Simulation summary

NbKN2 (#61) was studied in HSE06, where its calculated electronic band gap equals 3.2 eV.
Within HSE06, CaCuInP2 (P3m1) is found to have a calculated electronic band gap of 0.7 eV.
Na5(CN2)2(N3) (I4/mmm) was studied in HSE06, where its calculated electronic band gap equals 4.1 eV.
Nb3N5 (#63) was studied in HSE06, where its calculated electronic band gap equals 1.7 eV.
TaTiHoO6 (#33) (start: r²SCAN) was studied in GW (G₀W₀@r²SCAN) (remark: 4f levels left out), where its calculated electronic band gap equals 5.2 eV.
Y2TcH6 (Fm-3m) was studied in r²SCAN, where its calculated electronic band gap equals 0.0 eV.
Within HSE06, Li2NaBN2 (#139) is found to have a calculated electronic band gap of 3.4 eV.
Within PBEsol, Na2Sr2Hg (P4/mmm) is found to have a calculated electronic band gap of 0.0 eV.
α-beryllium diiodide was studied in G0W0 with spin-orbit coupling, where its calculated electronic band gap equals 5.7 eV.
Within HSE06, Al2AcLaO6 (#51) is found to have a calculated electronic band gap of 5.2 eV.
Within DD-r²SCANH, K2O2 (P-62m) is found to have a calculated electronic band gap of 6.6 eV.
niobium(V) oxychloride (#113) was studied in r²SCAN+D4, where its calculated electronic band gap equals 3.2 eV.